Calculated properties

| compound | space group | case | theory | remark | result | experiment |
|---|---|---|---|---|---|---|
| amorphous form of In2O3 | - | H atom (of a hydroxyl; nearest O at 0.967 and 2.33 Å; its O has In at 2.16 Å (which has 5 O), In at 2.33 Å (5 O), In at 2.34 Å (6 O)) at interstitial H (charge +1; as a hydroxyl; nearest metals In at 2.7 Å, In at 2.7 Å, In at 2.7 Å, In at 2.8 Å and In at 2.9 Å) | HSE06 on r²SCAN geometries | such values missed their lab check, which had only other elements; a learned potential made the glass | quadrupole coupling C_Q of ²H 0.299 MHz; field-gradient asymmetry η 0.03 | - |
| vacant O site near the boundary between non-crystalline HfO2 and non-crystalline InGa3Zn2O8 | - | 0.7 Å from interface 2 on the amorphous InGa3Zn2O8 side | r²SCAN | one site in one model; one charge is only metastable; the glass itself may hold the carrier; a lower structure may be missing; the same calculation in HSE06 missed its lab check | transition level above valence band of amorphous InGa3Zn2O8 (+2/0) 2.31 eV | - |
| [Au(H2O)4]³⁺(aq) + C2H8N2(aq) ⇌ [Au(C2H8N2)(H2O)2]³⁺(aq) + 2 H2O | - | ligand, in any protonation state: ethylenediamine | r²SCAN-D4/SMD//B3LYP-D4 with no outer waters | the same calculation in ωB97M-V/SMD missed its lab check; the method's mean absolute error on like measurements is 8.8 log units | log10 of the binding constant at 25 °C 48.4 | - |
| layered hexagonal phase of AlN containing zinc at 4.17% and vanadium at 2.08% of the cation sites, constrained to stay flat | - | cell and ions relaxed to zero stress, single Al45Zn2VN48 SQS cell | r²SCAN+rVV10 | - | effective coordination number of Al 4.6; mean bond length of Al 1.944 Å; effective coordination number of Zn 4.7; mean bond length of Zn 2.058 Å; effective coordination number of V 4.3; mean bond length of V 1.877 Å | - |
| IrSb | P63/mmc | - | r²SCAN | the lattice has imaginary phonons at 295 K in one or more functionals | lattice constant a 4.029 Å; lattice constant c 5.561 Å | a = 3.978, c = 5.521 Å (NiAs type, 298 K) |
| In-Zn-O in the amorphous phase (In:Zn at. ratio 5:1) | - | O vacancy holding two H (charge +1; as two H on metals; the missing O was bonded to 4 In and 1 Zn; nearest metals Zn at 1.9 Å, In at 2.4 Å, In at 2.6 Å, In at 2.8 Å and In at 2.8 Å) | r²SCAN | not checked against measurements; a learned potential made the glass; the structure isn't a minimum in HSE06; this form is never the stable one in HSE06 | standard deviation of the whole ESR pattern from In, Ga and H hyperfine splittings 34.3 mT; standard deviation of the whole ESR pattern from In, Ga and H hyperfine splittings (without the nucleus that adds most) 20.7 mT; participation ratio of the spin (as a share of a cell of about 170 atoms) 0.060 | - |
| Cp overlayer on the (111) face of rhodium | - | 1.57 nm² of surface per periodic cell | rev-vdW-DF2 | - | work function (2.5 per nm²) 3.81 eV; mean Bader charge per adsorbate (2.5 per nm²) -0.25 e; work function (3.2 per nm²) 3.68 eV; mean Bader charge per adsorbate (3.2 per nm²) -0.27 e | - |
| zinc blende SiGe | F-43m | Cd_Si defect, ordered-alloy cell, N↑ − N↓ equivalent to 2 μB with defect charge 0 and 1 μB with defect charge -1 | r²SCAN | the spin is unsure; less sure for a partly filled level; the carrier changes its orbital on the way; from an extrapolated curve; such barriers missed their lab check, and real ones can be far lower | classical capture barrier from the configuration-coordinate curves (electron capture at charge 0) 1.32 eV; classical capture barrier from the configuration-coordinate curves (hole capture at charge -1) 0.26 eV | - |
| gas-phase reaction MoOBr4 + SiH4 → Mo(O)HBr3 + SiH3Br | - | - | transition-state theory on ωB97M-V//PBE0-D3(BJ) | not checked against measurements | log10 of the rate per molecule in s⁻¹ under 100 Pa of the co-reactant (200 °C) -6.6; log10 of the rate per molecule in s⁻¹ under 100 Pa of the co-reactant (300 °C) -5.0; log10 of the rate per molecule in s⁻¹ under 100 Pa of the co-reactant (400 °C) -3.8 | - |
| Si at the Σ17 (410)[001] symmetric tilt grain boundary in fcc Cu | - | substituting for Cu, 1.26 solute atoms per nm² | PBEsol + Landauer transport | the same calculation in r2SCAN missed its lab check on pure metals' clean boundaries; may not be converged | specific resistance added to the clean boundary's 0.042 fΩ m²; specific resistance 0.170 fΩ m²; mean electron reflection probability 16.2 %; Landauer conductance per area 0.9533 ×10¹⁵ S/m² | - |
| F2 on fluorinated wurtzite ZnO(10-10) with 11.9 F/nm² | - | 0.75 intact molecules per nm² | r²SCAN+rVV10 | the surface is metastable, as it has a lower form; at best metastable, as a reacted form is lower in r2SCAN+rVV10 | net Bader charge on the adsorbate -0.03 e; vacuum level shift on adsorption -0.03 eV | - |
| dissociation of an isolated OsF3 molecule into OsF2 and F⁻ upon capture of a free electron | - | - | r²SCAN-D4//ωB97X-D3(BJ) | not checked against measurements | thermochemical threshold energy at 0 K 0.85 eV | - |
| Si-terminated HfSi(210) (lattice constants b < c < a) with adsorbed CH4 | - | - | rev-vdW-DF2 | - | zero-point energy change on adsorption 0.04 eV; net Bader charge on the adsorbate -0.03 e; work function change on adsorption (one adsorbate per 1.07 nm²) -0.35 eV; highest harmonic wavenumber of the adsorbate 3079 cm-1 | - |
| the reaction Si2H6* → 2 SiH3* on Si-terminated CoSi2(111) precovered with 3.6 CO per nm² | - | 1.12 nm² cell | RPBE//rev-vdW-DF2 | - | reverse activation barrier from the separately adsorbed products 1.92 eV; energy of the transition state relative to the gas-phase reactant 1.70 eV; energy of the transition state less that on the clean surface, both relative to the gas 0.52 eV | - |
| Al(110) slab, initially bare, with F surface coverage of 17.8 atoms per square nanometre | - | reaction HF(g) → F(surface) + 1/2 H2(g), simulation cell with a 0.90 nm² cross-section parallel to the surface | r²SCAN+rVV10 | this method missed its lab check; a rebuilt layer, which a real surface needn't reach | mean reaction energy (from zero up to this coverage) -2.05 eV | - |
| dissociation of adsorbed HCN into adsorbed CN and H on the Hf/N-terminated HfN(100) surface | - | - | r²SCAN+rVV10//rev-vdW-DF2 | the same calculation in rev-vdW-DF2 missed its lab check; the program warned about an electronic state | activation barrier from the adsorbed reactant 0.84 eV | - |